Sn2GeSeTe2 [P-3m1] (-1.5% biaxial strain in the (10-10) plane, other dimensions held) was studied in GGA-PBE, where its energy relative to the unstrained cell equals 5.109 meV/atom and its mean in-plane stress, positive in tension equals -1.812 GPa.
Within PET-OMat-S (machine-learned potential), InAl2N3 [Cmc21] (+1% biaxial strain in the (001) plane) is found to have an energy relative to the unstrained cell of 2.815 meV/atom and a mean in-plane stress, positive in tension of 3.612 GPa.
Within PET-MAD-S 1.6 (machine-learned potential), orthorhombic HfNb3N4 [Pmm2, No. 25] ((010) plane strained biaxially by +0.75%) is found to have an energy relative to the unstrained cell of 2.210 meV/atom and a mean in-plane stress, positive in tension of 4.294 GPa.
Within EAM (force field), orthorhombic CoAg2Cu [Pmm2, No. 25] (+3% (001) biaxial strain, out-of-plane dimension fixed) is found to have an energy relative to the unstrained cell of 20.43 meV/atom and a mean in-plane stress, positive in tension of 6.986 GPa.
tetragonal Sr2TiNbO6 [P4/mmm, No. 123] ((001) plane strained biaxially by +3%) was studied in MACE-MPA-0 (machine-learned potential), where its energy relative to the unstrained cell equals 22.98 meV/atom and its mean in-plane stress, positive in tension equals 8.899 GPa.
Within GGA-PBEsol, tetragonal ordered MgSe0.25Te0.75 [P-4m2, No. 115] ((100) plane strained biaxially by +1.5%) is found to have an energy relative to the unstrained cell of 2.572 meV/atom and a mean in-plane stress, positive in tension of 0.897 GPa.
2H-WTe2 [P63/mmc, No. 194] (-4.5% (0001) biaxial strain, out-of-plane dimension fixed) was studied in vdW-DF2, where its energy relative to the unstrained cell equals 54.88 meV/atom and its mean in-plane stress, positive in tension equals -7.279 GPa.
Within GGA-PBE, monoclinic CsBi [P21/c, No. 14] (applied [001]–[010] shear of +4.5%) is found to have an energy relative to the unstrained cell of 1.619 meV/atom and a shear stress of 0.224 GPa.
rhombohedral AgInSe2 [R-3m, No. 166] (uniaxial strain ∥ [1-100]: +1.6%) was studied in PET-OMat-S (machine-learned potential), where its energy relative to the unstrained cell equals 0.761 meV/atom and its uniaxial stress, positive in tension equals 0.654 GPa.
Within SevenNet-l3i5 (machine-learned potential), monoclinic TiRu3O8 [P2/m, No. 10] ((001) plane strained biaxially by -1%) is found to have an energy relative to the unstrained cell of 1.438 meV/atom and a mean in-plane stress, positive in tension of -2.073 GPa.
MnP-type NiSi [Pnma, No. 62] ((001) plane strained biaxially by -2%) was studied in PET-OMAD-S (machine-learned potential), where its energy relative to the unstrained cell equals 8.497 meV/atom and its mean in-plane stress, positive in tension equals -5.807 GPa.
monoclinic ordered Ge0.5Si2.5N4 [Pm, No. 6] ((100) plane strained biaxially by -2.4%) was studied in PET-MAD-S 1.6 (machine-learned potential), where its energy relative to the unstrained cell equals 17.98 meV/atom and its mean in-plane stress, positive in tension equals -11.62 GPa.
hexagonal ordered W0.5Mo0.5SSe [P-6m2, No. 187] ((0001) plane strained biaxially by -0.5%) was studied in PBE+D3(BJ), where its energy relative to the unstrained cell equals 0.828 meV/atom and its mean in-plane stress, positive in tension equals -1.328 GPa.
alpha-Zn3V2O8 ((100) plane strained biaxially by +2.4%) was studied in SevenNet-0+D3(BJ) (machine-learned potential), where its energy relative to the unstrained cell equals 7.642 meV/atom and its mean in-plane stress, positive in tension equals 4.477 GPa.
Within r2SCAN meta-GGA, SnSi2GeO8 [C2] (+3.6% uniaxial strain along [010]) is found to have an energy relative to the unstrained cell of 1.908 meV/atom and a uniaxial stress, positive in tension of 1.160 GPa.
orthorhombic ordered Sn0.2Si0.3Ge0.5 [Imm2, No. 44] (uniaxial strain ∥ [010]: +3%) was studied in vdW-DF-cx, where its energy relative to the unstrained cell equals 7.136 meV/atom and its uniaxial stress, positive in tension equals 2.988 GPa.
An isolated sheet of Ga3Se2S (ε_biax = +1.5% in plane) was studied in GGA-PBE, where its energy relative to the unstrained cell equals 3.286 meV/atom and its mean in-plane stress, positive in tension equals 1.267 N/m.
Within GGA-PBEsol, ScInAl2O6 [P-3m1] (+2% uniaxial strain along [11-20], other dimensions held) is found to have an energy relative to the unstrained cell of 3.694 meV/atom and a uniaxial stress, positive in tension of 5.905 GPa.
A sheet of TaS2 (+2.4% biaxial strain in its plane) was studied in PET-OMAD-S (machine-learned potential), where its energy relative to the unstrained cell equals 14.89 meV/atom and its mean in-plane stress, positive in tension equals 3.031 N/m.
monoclinic Ge2SiN4 [Pm, No. 6] (uniaxial strain ∥ [010]: -1%) was studied in PET-OMAD-S (machine-learned potential), where its energy relative to the unstrained cell equals 1.458 meV/atom and its uniaxial stress, positive in tension equals -3.942 GPa.
Within GGA-PBEsol, trigonal ordered AlP0.5As0.5 [P3m1, No. 156] (uniaxial strain ∥ [0001]: -3%) is found to have an energy relative to the unstrained cell of 9.066 meV/atom and a uniaxial stress, positive in tension of -4.331 GPa.
Within PET-MAD-S 1.6 (machine-learned potential), TiVGe2Si2 [C2] (+2.4% shear strain between [010] and [100]) is found to have an energy relative to the unstrained cell of 2.755 meV/atom and a shear stress of 2.595 GPa.
A sheet of SnGe3Se4 (+1.6% biaxial strain in its plane) was studied in SevenNet-l3i5 (machine-learned potential), where its energy relative to the unstrained cell equals 2.638 meV/atom and its mean in-plane stress, positive in tension equals 0.573 N/m.
Within Tersoff (force field), orthorhombic ordered Si0.1Ge0.9 [Imm2, No. 44] ((100) plane strained biaxially by -1%) is found to have an energy relative to the unstrained cell of 2.563 meV/atom and a mean in-plane stress, positive in tension of -1.872 GPa.